At the hybrid DFT (HSE06) level, a neutral interstitial oxygen atom in AlAgRuMo5 in Pmm2, orthorhombic (32-atom cell, from the pure elements) (remark: doubtful: it includes the strain energy of another functional's geometry) shows a formation energy E_f of -1.11 eV.

At the SOGGA level, a neutral interstitial oxygen atom in TiHf3Se8 in R-3m, rhombohedral (24-atom cell, from the pure elements) (remark: doubtful: it includes the strain energy of another functional's geometry) shows a formation energy E_f of -2.10 eV.

According to hybrid DFT (HSE06), a neutral native manganese interstitial in MnMgRb2F6 in P4/mmm, tetragonal (30-atom cell, from the pure elements) (remark: not the ground state; doubtful: it includes the strain energy of another functional's geometry) has a formation energy E_f of 6.93 eV.

At the DFT (PBEsol) level, a neutral O vacancy (next to 6 Sc) in Sc3ZrO in Cm (30-atom cell, from the pure elements) shows a formation energy E_f of 6.05 eV.

At the r²SCAN+D3(BJ)-ATM level, a neutral rhodium-site vacancy in Al3RhRu2 in P-3m1, trigonal (36-atom cell, from the pure elements) shows a formation energy E_f of 2.95 eV.

At the DFT (PBEsol) level, a neutral Sc-on-Ni antisite (site 2 of 4) in Sc3Ni8Sn in Cm (36-atom cell, from the pure elements) shows a formation energy E_f of 1.29 eV.

According to r²SCAN+SOC, a neutral nitrogen-site vacancy in PdTi2N in P6_3/mmc, hexagonal (32-atom cell, from the pure elements) has a formation energy E_f of 4.30 eV.

According to hybrid DFT (HSE06), a neutral barium-site vacancy (8-fold site) in BiBa2 in I4/mmm, tetragonal (30-atom cell, Bi-rich) (remark: doubtful: it includes the strain energy of another functional's geometry) has a formation energy E_f of -1.26 eV.